Calculated properties

Compound & System & Method & Remark & Core-level C 1s binding-energy shift (relative to C bonded to H, 2 C and Hf in gaseous Hf(MeCp)2Me(OMe), 1.42, 1.42 and 2.50 Å from its heavy neighbours) [eV] \\
\hline
(101) surface of α-cristobalite SiO$_{2}$ with a single-silanol density of 4.9 nm⁻² & C atom (in C7H11HfO2; bonded to H, 2 C and Hf; one of 4 alike) of the adsorbed product of the step O-Hf(MeCp)2(OMe)* + H2O → O-Hf(MeCp)(OH)(OMe)* + MeCpH (earlier: Hf(MeCp)2Me(OMe) binds at O-H and loses Me as CH4), surface coverage 0.61 nm⁻² & HSE06 ΔSCF on r2SCAN+rVV10 geometries & not checked against measurements; the product may have lower forms & 0.68 \\